Computed values

With r2SCAN, we obtain for 27R-SiC (-1% [0001] uniaxial strain) a length of lattice vector a of 3.081 angstrom, a lattice constant c of 67.32 angstrom, a crystallographic density Dx of 3.249 g/cm^3, an average nearest-neighbor distance ⟨dNN⟩ of 1.878 angstrom, a shortest bond length from Si to its first coordination sphere of 1.875 angstrom and a first-shell Si bond distance (max.) of 1.884 angstrom. In experiments on unstrained SiC (27R, R3m), a = 3.08, c = 68 Å and the density is 3.21 g/cm³.